First-principles data

When an As–As defect pair (As_{N}–As_{N}) in wurtzite gallium(III) nitride (total magnetic moment 0 μB for q = +2 and 1 μB for q = +1) is calculated with HSE06 + one-dimensional multiphonon theory (remark: depends on where the coupling is taken; such values missed their lab check badly, and real capture can be far faster), the σp(T = 300 K) for direct multiphonon capture of a hole at a defect of charge +1 is 8.5e-17 cm², the σp(T = 150 K) for direct multiphonon capture of a hole at a defect of charge +1 is 1.3e-17 cm², the σp(T = 450 K) for direct multiphonon capture of a hole at a defect of charge +1 is 2.1e-16 cm², the hole capture coefficient Cp at 300 K by direct multiphonon capture, initial charge state +1 is 8.6e-10 cm³/s and the Ea of the hole-capture cross-section σp(T) around 300 K (initial charge state q = +1) is 0.06 eV.
When Br trapped at a vacancy in Al (Fm-3m) (vacancies in equilibrium, under 1 bar each of HBr and H2, if no compound forms) is calculated with RPBE on rescaled r²SCAN geometries (remark: not checked against measurements), the log10 of the equilibrium concentration of dissolved Br in atoms per host atom at 100 °C is -39.7, the log10 of the equilibrium concentration of dissolved Br in atoms per host atom at 400 °C is -23.8 and the log10 of the equilibrium concentration of dissolved Br in atoms per host atom at 800 °C is -16.4.
We ran RPBE//rev-vdW-DF2 on CH3 adsorbed on Al-terminated RuAl(100) precovered with 6.5 CH3 per nm² (periodic surface cell of 1.07 square nanometres) (remark: the same calculation in rev-vdW-DF2 missed its lab check on clean surfaces; the layer rearranges into a higher form than its reference, and a lower one may exist) and found that its binding energy to the surface (negative if bound) is -1.17 eV and its weakening of adsorption relative to the clean surface (positive if weaker) is 0.86 eV.
We ran CCSD(T)//ωB97X-D3(BJ) on the gas-phase dissociative ionization e⁻ + Ni(MeCp)H → NiH⁺ + MeCp + 2 e⁻ (remark: not checked against measurements) and found that its minimum energy thermochemically required for the reaction at 0 K is 11.70 eV.
We ran PBEsol on r²SCAN geometries on P interstitial in a-Ta50C25N25 (inserted into the largest voids, then relaxed, average over sites) (remark: the same calculation in r2SCAN missed its lab check; a learned potential made the glass; other atoms move most in some hops; some hops don't start from their lowest state; the glass settled further at some sites; single hops understate the barrier to diffusion) and found that its activation energy of the lowest-barrier elementary jump is 1.72 eV and its dissolution energy at the saddle point of the lowest-barrier hop, relative to bulk P is 1.81 eV.
When CuI* → Cu* + I* on θ-CuAl2(001) (Al-terminated) with 21.9 Cu/nm² preadsorbed (periodic surface cell of 1.46 square nanometres) is calculated with rev-vdW-DF2 (remark: this method missed its lab check on clean surfaces' barriers; the surface itself rearranges; the layer rearranges into a lower form than its reference; an adsorbed state may be short-lived; it may split as it lands; the layer has a lower arrangement that the search missed; the barrier may be far too high, as the path may not begin at the reactant's lowest pose; counts from the reactant's rearranged layer; the top may be too high, as its layer is in a higher form than the reactant's; the layer is metastable; the top lies below the separated reactants or products), the transition-state energy relative to the adsorbed reactant is 0.49 eV.
We ran hybrid DFT (HSE06) on a C–La defect pair (C_{Al}–La_{Al}) in corundum (aluminium oxide) (spin-1/2 center with charge 0 and roughly C1 symmetry) and found that its total spin population on the Al atoms is 0.03 electrons, its total spin population on the C atoms is 0.69 electrons, its total spin population on the La atoms is 0.00 electrons and its total spin population on the O atoms is 0.28 electrons.
We ran r²SCAN on HSE06 geometries on an Al–N defect pair (Al_{Hf}–N_{O}) in hafnium zirconate (HfZrO4) (Pc, no. 7) (polar orthorhombic phase, Hf and Zr in alternate (001) planes, charge +3, spin 1/2, on the O site with 2 Hf and 1 Zr at a mean 2.11 Å, about C1 symmetry, nucleus: Hf with 7 O at 2.08 to 2.28 Å, 3.03 Å from the atom with the most spin) and found that its N↑ − N↓ in the atom's Voronoi cell is 0.002 electrons.